Computed values

1. Cs2KAcBr6 in P21/c: r2SCAN+rVV10 occupied Ac 5f band center relative to the valence band maximum -0.39 eV, per-atom electron population of the occupied Br(4p) states 5.6, occupied Br 4p band center relative to the valence band maximum -0.58 eV